Calculated properties

Task: estimate the r2SCAN+U result for CoLi2O8W2 [P-1].
Answer: Li root mean square displacement (1D RMSD) at 298 K 0.116 angstrom, Co root mean square displacement (1D RMSD) at 298 K 0.075 angstrom, W root mean square displacement (1D RMSD) at 298 K 0.062 angstrom and O root mean square displacement (1D RMSD) at 298 K 0.081 angstrom

Q: What does r2SCAN+rVV10 give for K4CdBr6 [R-3c]?
A: The K root mean square displacement (1D RMSD) at 298 K is 0.173 angstrom, the Cd root mean square displacement (1D RMSD) at 298 K is 0.132 angstrom and the Br root mean square displacement (1D RMSD) at 298 K is 0.154 angstrom.

Task: estimate the r2SCAN+U result for CrInO3 [R-3].
Answer: In root mean square displacement (1D RMSD) at 298 K 0.062 angstrom, Cr root mean square displacement (1D RMSD) at 298 K 0.055 angstrom and O root mean square displacement (1D RMSD) at 298 K 0.069 angstrom

Task: estimate the DFT (r2SCAN) result for GeMgSr [Pnma].
Answer: Sr root mean square displacement (1D RMSD) at 298 K 0.101 angstrom, Mg root mean square displacement (1D RMSD) at 298 K 0.105 angstrom and Ge root mean square displacement (1D RMSD) at 298 K 0.093 angstrom